DFT results

formula	space group	system	theory	remark	result
Ni2PtB	Cmcm	neutral Pt on the B site (Pt_B), 24-atom host supercell	PBEsol	-	electronic density of states near the Fermi level (within about 0.4 eV) 0.922 states/eV per atom
Hf2CN	I41/amd	substitutional P on the N site (P_N), substitution level 1/8	HSE06	doubtful: it includes the strain energy of another functional's geometry	substitution energy E_sub 3.03 eV